DFT results

Task: estimate the r²SCAN+rVV10//rev-vdW-DF2 result for the reaction Ru(PhEt)(chd)(g) + 5/2 (CH3)3CNH2(g) → Ru(s) + 43/4 C2H4(g) + 5/2 HCN(g) (PhEt: ethylbenzene, chd: 1,3-cyclohexadiene) (remark: this method missed its lab check, putting depositions too far uphill).
Answer: electronic reaction energy ΔE$_{r}$ 13.09 eV, reaction Gibbs energy at 200 °C with all gaseous species at partial pressures of 1 bar 4.21 eV, reaction Gibbs energy at 300 °C with all gaseous species at partial pressures of 1 bar 2.57 eV and reaction Gibbs energy at 400 °C with all gaseous species at partial pressures of 1 bar 0.95 eV